Compound & Case & Theory & Remark & ¹⁷O NMR quadrupolar coupling parameter C_Q [MHz] \\
\hline
low-density a-InGaZnO$_4$ model with ρ = 4.75 g·cm⁻³ & O atom (bonded to 2 In and 1 Zn at 1.89 to 2.11 Å), pristine structure from quench run 8 & LAK on r2SCAN geometries & such values missed their lab check; a learned potential made the glass & 3.84 \\